Cd3Hg2Se3Te2 in Cm by PBEsol -> frequency of the highest optical mode at Γ in the computed cell 185.0 cm^-1
monoclinic Ga₂Se₂S in Cm, -4.5% equibiaxial strain in (100), other strain components zero by PET-OMAD-S+D3(BJ) (machine-learned potential) -> E_strain 46.49 meV atom⁻¹, direction-averaged in-plane stress σ_ip (positive for tension) -8.772 GPa